Simulation summary

corundum (aluminum(III) oxide), As_Al, q = -2, As displaced from the lattice site after relaxation by r²SCAN => minimum principal value of the onsite force-constant tensor Φ_ii of the arsenic atom 15.9 eV/Å², on-site force constant of As along the intermediate principal axis 21.0 eV/Å², maximum principal value of the onsite force-constant tensor Φ_ii of the arsenic atom 21.0 eV/Å²
ZrC (Fm-3m), (111) surface, 16.3 Å slab, relaxed in the 1×1 cell, cut between atomic planes 1.36 Å apart, with Zr outermost on one side and C on the other, on the side cut with C outermost, for the C atom 1.07 Å below the outermost atom by r²SCAN (remark: may depend on the slab's thickness; r2SCAN probably overstates the clean faces' magnetism) => outward displacement from the ideal bulk position -1.85 Å, magnitude of the lateral shift from the unrelaxed bulk position 0.94 Å, q_Bader -1.29 e, shortest C-C interatomic distance 1.332 Å, magnetic moment on the atom 0.02 μ_B
Σ41 (443)[1-10] symmetric tilt grain boundary in diamond-cubic Si by r²SCAN (remark: not checked against measurements) => W_sep (work of separation) 2.80 J m-2
amorphous In₂O₃ (a-In₂O₃), In atom (bonded to 5 O at 2.06 to 2.22 Å), defect-free, melt-quenched sample 2 by r²SCAN (remark: such values missed their lab check, which had only other elements; a learned potential made the glass) => ¹¹⁵In NQCC (C_Q) 231 MHz, quadrupolar asymmetry 0.18
a-SiO₂ terminated by OH at an areal density of 4.1 nm⁻², band of the bend of OH bonded to Si (the 3rd highest in wavenumber of 3 such; 4 modes per cell) at the reacting site before the step O-H* + SiMe3Cl → O-SiMe3* + HCl, 1.5 nm² per periodic cell by r2SCAN+rVV10 (remark: not checked against measurements; one small patch, and a learned potential made the glass) => surface-normal component of the infrared intensity per cell 110 km/mol
hydroxylated rutile SnO₂(110) with 4.7 terminal OH and 4.7 bridging OH per nm², with O₃ adsorbed, not dissociated, surface concentration 0.78E14 cm-2 by r2SCAN+rVV10 (remark: not checked against measurements; depends on the slab's thickness) => ΔE_ads (negative means binding) -0.30 eV
clean W(110), ordered monolayer of the thiol C12H26S (R-SH → RS* + ½ H2, R = dodecyl), surface density 4.04 molecules per nm², 2 in each cell by rev-vdW-DF2 => tail gauche bond count 0 per cell, mean number of adsorbate–substrate bonds 3 per molecule, avg. bond length, adsorbate S to substrate W 2.48 Å
RhZn (Pm-3m), crystal structure from r2SCAN by GGA-PBEsol => areal ballistic conductance for transport normal to the (001) plane 1.06 ×10¹⁵ S/m², areal ballistic conductance for transport normal to the (110) plane 1.02 ×10¹⁵ S/m², areal ballistic conductance for transport normal to the (111) plane 1.03 ×10¹⁵ S/m²
amorphous InGaZnO₄ cooled from the melt at 270 K/ps, O atom (bonded to 2 In and 1 Zn at 1.93 to 2.07 Å), defect-free, melt-quenched sample 8 by r2SCAN with semicore states (remark: such values missed their lab check; a learned potential made the glass) => C_Q(¹⁷O) 4.37 MHz
Si–O bond cleavage in Si(OSiH₃)₂(OCH₃)-OSiH₃ (a cluster model of SiO₂) by HF₂⁻ in aqueous solution, 3 extra explicit H2O, [etchant] = 1 M, associative pathway by r2SCAN-D4/SMD//B3LYP-D4 (remark: this method missed its lab check) => G_rel of the reactant complex (RC) at 25 °C, with the infinitely separated reactants set to zero 24.1 kJ/mol, Gibbs free energy of the first transition state (Si-F bond formation) relative to the separated reactants at 25 °C 51.3 kJ/mol, G_rel of the intermediate (adduct, 25 °C, separated reactants as reference) 22.3 kJ/mol, G_rel of transition state 2 (H transfer and Si–O bond rupture, 25 °C, zero at the isolated reactants) 56.1 kJ/mol, ΔG(separated reactants → product complex) at 25 °C 8.7 kJ/mol
a-InGaO (In:Ga = 1:5), In atom (bonded to 5 O; to 6 O without the defect; 2.23 Å from the defect) at an O vacancy holding one H (charge +1; as H on metal; the missing O was bonded to 1 In and 2 Ga; nearest metals Ga at 1.8 Å, In at 2.2 Å, Ga at 2.3 Å, Ga at 3.4 Å and Ga at 3.7 Å) by LAK on r2SCAN geometries (remark: such values missed their lab check, which had only other elements; a learned potential made the glass) => ¹¹⁵In NQCC (C_Q) 346 MHz
B-Ta2O5 (C2/c), Mg on Ta's site by r²SCAN (remark: this charge state isn't settled) => Q_Bader(Mg), q = +1 1.78 e, Q_Bader(Mg), q = 0 1.77 e, Q_Bader(Mg), q = -3 1.77 e
gaseous VO, name: vanadium monoxide by ωB97M-V//ωB97X-D3(BJ) (remark: not checked against measurements) => VIE 7.25 eV, electron affinity (vertical) 1.12 eV, adiabatic electron affinity E_ea 1.14 eV, first VDE of the corresponding monoanion 1.16 eV
gaseous TiOBr, name: bromooxotitanium by ωB97M-V//ωB97X-D3(BJ) (remark: not checked against measurements) => electron affinity (vertical) 1.34 eV, adiabatic electron affinity E_ea 1.47 eV, first VDE of the corresponding monoanion 1.57 eV
gas-phase dissociation PtCp(OH)⁺ → PtCp + OH⁺ by ωB97M-V//ωB97X-D3(BJ) (remark: not checked against measurements) => fragmentation energy at 0 K 9.47 eV
W2N (fcc metal with ordered N in half of its octahedral holes)(001) / fcc Cu(111) junction, bottom-up sequence, lattice matching 3:10 (surface cells), largest strain 1.1%, in-plane rotation of close-packed rows 14° per successive crystal by RPBE (remark: the same calculation in r2SCAN missed its lab check; an idealized interface) => work of adhesion (W_adh) between the lower W₂N slab and the upper copper slab 2.14 J m-2
reactant adduct in the vapor-phase ligand-exchange step MoO₂I₂ + AlH(CH₃)₂ → MoH(O)₂I + Al(CH₃)₂I, spin multiplicity 1 by PBE0-D3(BJ)//ωB97X-D3(BJ) (remark: not checked against measurements) => 298 K enthalpy referenced to the isolated reactants -92.4 kJ/mol
amorphous Si₃N₄ surface with 4.3 NH₂ and 4.3 NH groups per nm², Cl atom (bonded to Ta; accepting an H bond from N; one of 5 alike) of intact adsorbed TaCl5, θ = 0.86 nm⁻² by PBEsol ΔSCF on r2SCAN+rVV10 geometries (remark: its lab check passed, but had no case like this; one small patch, and a learned potential made the glass; the surface is metastable, as it has a lower form; a bond of the surface opens) => Cl 2p3/2 XPS binding energy referred to the vacuum level of the surface before adsorption and calibrated to a single measured peak 202.60 eV
gallium mononitride (GaN) (P6₃mc), (10-10)-oriented surface, WZ, relaxed 1×1 slab, 19.3 Å thick, layer spacing at cut 1.84 Å, both faces Ga–N terminated, Ga at 0.80 Å below the outermost atom by r²SCAN => outward displacement from the ideal bulk position 0.09 Å, magnitude of the lateral shift from the unrelaxed bulk position 0.01 Å, q_Bader 1.64 e, shortest gallium-nitrogen distance 1.887 Å
reaction Mo((CH3)3CN)2(N(CH3)2)2* → Mo((CH3)3CN)2(CH3NCH2)(N(CH3)2)* + H* on Mo(321) by harmonic transition-state theory on rev-vdW-DF2 (remark: this method missed its lab check on barriers; only an estimate, as no saddle converged; further bonds break past the saddle) => log10 of the forward rate constant in s⁻¹ at 200 °C 9.2, log10 of the forward rate constant in s⁻¹ at 300 °C 9.7, log10 of the forward rate constant in s⁻¹ at 400 °C 10.1, log10 of the backward rate constant in site⁻¹ s⁻¹ at 300 °C and unit coverages -3.9, log10 of the probability of reaction per surface impingement from the gas at 300 °C 0.0
the gas-phase dissociative electron attachment e⁻ + As(OEt)2 → As(OEt) + OEt⁻ by ωB97M-V//ωB97X-D3(BJ) (remark: not checked against measurements) => thermodynamic threshold (T = 0 K) 1.43 eV
O vacancy near the interface of SiO₂ on the polar faces of 4H-SiC, interface 2, 4H-SiC (000-1) (C face)/amorphous SiO₂, d = 5.3 Å into the SiO₂, site bonded to 2 Si atoms by r²SCAN (remark: one site in one model; a metastable level in HSE06; the same calculation in HSE06 missed its lab check) => E(+2/+1) − E_V in terms of the 4H-SiC valence band edge 0.59 eV
a-InGaO (In:Ga = 1:1), O vacancy (charge +1; the missing O was bonded to 1 In and 2 Ga; nearest metals Ga at 1.7 Å, Ga at 1.7 Å, In at 2.6 Å, In at 3.6 Å and In at 3.9 Å) by HSE06 (remark: not checked against measurements; a learned potential made the glass) => energy relative to the average of the two neighboring charge states (positive if this form is never stable) 1.86 eV
gas-phase reaction Al(CH3CH(CH3)O)(CH3)2 + Si(OOH)(OSiH3)3 → Al(OOSi(OSiH3)3)(CH3)2 + CH3CH(CH3)OH, second reactant: a molecular model of a hydroperoxide; surface modeled: silica by r2SCAN-D4//ωB97X-D3(BJ) (remark: not checked against measurements; the new group bends back onto the metal, which a surface may not allow) => ΔH of reaction at 298 K -47.3 kJ/mol
YPt2Si (Pnma), r2SCAN structure, axes c < b < a by r2SCAN with spin–orbit coupling + Boltzmann transport with a constant mean free path (remark: not checked against measurements) => three-axis-averaged transverse orbital Δρ/ρ(0) at Bℓ = 100 T nm (ℓ the mean free path) 1.9 %, three-axis-averaged transverse orbital Δρ/ρ(0) at Bℓ = 1000 T nm (ℓ the mean free path) 60 %, orbital Δρ/ρ (B ∥ I, three-axis average, Bℓ = 100 T nm) 0.71 %, orbital Δρ/ρ (B ∥ I, three-axis average, Bℓ = 1000 T nm) 18 %
(2×2)-O_fcc/Ir(111) at θ_O = 0.25, O atom (bonded to Mo) of intact adsorbed MoO2Cl2, θ = 0.98 nm⁻² by PBEsol ΔSCF on r2SCAN+rVV10 geometries (remark: its lab check passed, but had no case like this; a bond of the surface opens) => oxygen 1s electron binding energy below the Fermi level after calibration against a single experimental peak 529.85 eV
L12 ZrRh₃ (Pm-3m), monocrystalline, zero surface specularity, mean over crystallographic orientations by RPBE + a Boltzmann size-effect model (remark: not checked against measurements; its bulk resistivity comes from a calculation that missed its lab check) => 295 K resistivity of a square nanowire, 5 nm × 5 nm cross-section 29.1 μΩ·cm, 295 K resistivity of a square nanowire, 10 nm × 10 nm cross-section 21.2 μΩ·cm, 295 K resistivity of a square nanowire, 20 nm × 20 nm cross-section 17.3 μΩ·cm, 295 K resistivity of a square nanowire, 50 nm × 50 nm cross-section 15.0 μΩ·cm
gaseous Cu(vtms), name: (vinyltrimethylsilane)copper by ωB97M-V without VV10//ωB97X-D3(BJ) (remark: not checked against measurements) => isotropic static electronic polarizability 20.6 Å^3
aqueous oxidation of the Ge-Ge bond of GeH(SiH3)2-GeH3 (a cluster model of SiGe) by HO2⁻, 1 M etchant, +3 explicit H2O, multi-step oxidation by PBE0-D3(BJ)/SMD//B3LYP-D4 (remark: this method missed its lab check; ωB97M-V's barriers for Ge and SiGe are far above those from measured etch rates) => ΔG‡(25 °C, largest rise from reactants or any earlier minimum) 113.3 kJ/mol, common logarithm of the transition-state theory (TST) rate per bond per second in 1 molar etchant at 25 °C -7.1
gas-phase dissociative electron attachment e⁻ + Hf(NMe2)3(OMe) → Hf(NMe2)3 + OCH3⁻ by r2SCAN-D4//ωB97X-D3(BJ) (remark: not checked against measurements) => thermodynamic threshold (T = 0 K) 3.65 eV
hexagonal germanium(IV) oxide, Hᵢ, charge 0, spin 1/2, about C1 symmetry, nucleus: Ge with 3 O at 1.78 to 1.82 Å, with the most spin by HSE06 (remark: this charge is never the stable one; the sign means little, as η is near 1) => nuclear quadrupole coupling constant C_Q of ⁷³Ge 26.0 MHz, η_EFG 0.95
ReOF₃ + F channel of gas-phase ReOF₄ dissociation by PBE0-D3(BJ)//ωB97X-D3(BJ) (remark: not checked against measurements) => bond dissociation energy at 0 K 4.64 eV